DFT results

At the rVV10 level, FeZrBr6 (C2/m) shows a calculated maximum gap around the Fermi energy of 0.828 eV and a calculated HOMO-LUMO gap of 0.747 eV.

At the MACE-MPA-0 (machine-learned potential) level, a neutral Al-on-Ru antisite (next to 8 Al, 3 Ni and 3 Ru) in Ru2CoNi3Al6 (P3m1) (48-atom cell, from the pure elements) shows a formation energy of 1.1 eV.

At the DFT (PBEsol) level, Y-site Sc (Sc_Y) (next to 2 B and 4 Se) in B1 Se4 Y5 (I4/m, no. 87) (1 of 15 replaced) shows a density of electronic states g(E) within roughly 0.4 eV on either side of the Fermi level of 0.335 states/eV per atom.

At the SevenNet-l3i5 (machine-learned potential) level, Ni3 Ti7 (P6_3mc, no. 186) shows a frequency of the lowest Γ-point optical mode (negative values denote imaginary frequencies) of 59.96 1/cm.

According to SevenNet-l3i5 (machine-learned potential), As1 Bi2 Sb3 Y6 (C2, no. 5) has a Hill shear modulus of 26.86 GPa, a Young's modulus E in the Hill approximation of 69.89 GPa, a frequency of the highest optical mode at Γ in the computed cell of 156.4 1/cm, a mixing energy relative to Y6AsSb5 and Y6AsBi5 in the C2/m structure of 3.231 meV atom⁻¹, a Voigt-Reuss-Hill Poisson ratio ν_VRH of 0.301 and a polycrystalline longitudinal sound velocity of 3.820 km s⁻¹.

At the r2SCAN meta-GGA level, Po1 S1 Sr2 (P4/mmm, no. 123) shows a polycrystalline transverse sound velocity of 2.235 km s⁻¹ and a Debye temperature ΘD from the average sound velocity of 226.8 K.

At the r2SCAN meta-GGA level, the (010) surface of Zr2CoGe2 (C2/m) (5.9 Å film) shows a calculated VBM–CBM gap of 0.0 eV.

According to r2SCAN+SOC, TaMo2S3Se3 (Cm) has a density of electronic states g(E) within roughly 0.4 eV on either side of the Fermi level of 0.335 states/eV per atom.

At the r2SCAN meta-GGA level, a (110)-oriented surface of Au3 Y4 Zn1 (P4/mmm, no. 123) (10.1 Å thick film) shows a density of electronic states g(E) within roughly 0.2 eV on either side of the Fermi level of 0.734 states/eV per atom.

According to HSE03, Pd-site Rh (Rh_Pd) in L12 FePd3 (Pm-3m, no. 221) (1 of 24 replaced) (remark: doubtful) has a net magnetic moment of the simulation cell (spin only) of 38.03 μB.

According to HSE06 hybrid DFT, a (100)-oriented surface of Fe10 Si1 (C2/m, no. 12) (14.9 Å thick film) (remark: doubtful: it includes the strain energy of another functional's geometry) has a specific surface energy of 2.0 J m⁻².

At the DFT (PBEsol) level, a neutral vacancy on the Y sublattice (V_Y) in In1 N3 Sc1 Y1 (P2/m, no. 10) (supercell of 24 atoms) (remark: doubtful: the cell isn't fully relaxed) shows a net magnetic moment of the simulation cell (spin only) of 0.133 μB and a max. atomic spin moment ms of 0.073 μB.

According to r2SCAN meta-GGA, MgSc2SnO6 (P-3m1) has a calculated minimum vertical band gap of 1.175 eV.

According to HISS, Sb-site As (As_Sb) in Pd6 Sb2 Si1 (P31m, no. 157) (1 of 12 replaced) has a density of electronic states g(E) within roughly 0.4 eV on either side of the Fermi level of 0.254 states/eV per atom.

According to WC, a (100)-oriented surface of Fe5 Ni7 (C2/m, no. 12) (10.5 Å thick film) has a net magnetic moment μ of 1.5 μB/atom.

At the r2SCAN meta-GGA level, a (100)-oriented surface of Ca1 Cu2 Ge1 S4 (I-42m, no. 121) (14.5 Å thick film) shows a conduction band minimum below the vacuum level of 3.6 eV.

At the DFT (PBEsol) level, a neutral Ir-on-V antisite in VMnIr2 (P4/mmm) (32-atom cell) (remark: doubtful) shows a density of electronic states g(E) within roughly 0.4 eV on either side of the Fermi level of 0.854 states/eV per atom, a spin polarization near EF of -15.10 %, a net magnetic moment of the simulation cell (spin only) of 10.69 μB and a max. atomic spin moment ms of 2.020 μB.

At the r2SCAN meta-GGA level, Co1 Fe1 Ni3 (P3m1, no. 156) shows a density of electronic states g(E) within roughly 0.4 eV on either side of the Fermi level of 0.929 states/eV per atom, a spin polarization near EF of -71.03 % and a max. atomic spin moment ms of 2.772 μB.

At the WC level, a neutral H interstitial (H_i) in cubic CsMnCl3 (pure-element reservoirs, 30-atom supercell) (remark: doubtful: it includes the strain energy of another functional's geometry) shows a formation energy of 1.4 eV.

According to SG4, S2 Sc6 Se1 (C2/m, no. 12) has a density of electronic states g(E) within roughly 0.4 eV on either side of the Fermi level of 0.995 states/eV per atom.

At the HSE06 hybrid DFT level, Hf3 Mn1 Pd2 (P4mm, no. 99) shows a density of electronic states g(E) within roughly 0.4 eV on either side of the Fermi level of 0.503 states/eV per atom, a spin polarization near EF of -9.47 % and a max. atomic spin moment ms of 4.141 μB.

In experiments on GaP (zinc-blende, F-43m), the surface energy is 1.9 J/m² ((110) face). According to CHGNet 0.3.0 (machine-learned potential), a (001)-oriented surface of rocksalt GaP (12.7 Å thick film) has a specific surface energy of 0.0 J m⁻².

According to HSE06 hybrid DFT, a (100)-oriented surface of Pt1 Te5 (P2/m, no. 10) (20.4 Å thick film) has an E_vac − EF of 5.1 eV.

According to DFT (PBEsol), Al5 Co2 Ni1 Ru2 (Amm2, no. 38) (remark: without LO-TO splitting) has an ω_max(Γ) of 403 1/cm.